Crystal & Space group & Functional & G [GPa] & E-modulus [GPa] \\
\hline
hafnium titanium carbide (HfTiC$_2$) & No. 166 & r²SCAN & 189 & 453 \\
technetium carbide (Tc$_7$C) & No. 148 & r²SCAN & 146 & 381 \\
niobium zinc silicide (NbZnSi) & No. 63 & r2SCAN+D4 & 75 & 191 \\
SrLa$_2$B$_{15}$H$_2$ & No. 139 & GGA-PBEsol & 100 & 238 \\
gold scandium oxide (Au$_3$ScO$_6$) & No. 2 & r²SCAN & 39 & 106 \\
rubidium platinum sulfide (Rb$_4$Pt$_3$S$_5$) & No. 161 & r²SCAN & 7 & 20 \\
intermetallic LiScNiGa & No. 216 & r²SCAN & 52 & 132 \\
lithium vanadium disulfide (LiVS$_2$) & No. 12 & r2SCAN+rVV10 & 50 & 121 \\